Simulation summary

LAK predicts that fluorite-type AuIn2 has an E_form of -0.3 eV per atom. In the lab, it shows a formation enthalpy of -18 kcal/mol, or -0.26 eV/atom (298.15 K). PET-OMAD-S (machine-learned potential) predicts that Rb2HgF4 (I4/mmm) (at 1.5 gigapascals) has an atomic volume of 20 Å3/atom.